Calculated properties

rock-salt cadmium(II) oxide; PBE; isotropic shear modulus μ (Hill approximation): 43.48 GPa; VRH-averaged elastic modulus E: 117.1 GPa; elastic stiffness c11: 179.4 GPa; elastic stiffness c12: 100.7 GPa; elastic stiffness c44: 46.45 GPa; Voigt-Reuss-Hill Poisson ratio ν_VRH: 0.346
α-beryllium dichloride in Ibam; rVV10; theoretical minimum vertical band gap: 6.414 eV
CdZnSi2O6 in R3; AM05; V/N: 10.4 Å³ per atom
Heusler Pd2LiGe in Fm-3m; LDA; electronic density of states near the Fermi level (within about 0.2 eV): 0.435 states/eV per atom; Fermi velocity averaged over the Fermi surface: 7.279 10⁵ m/s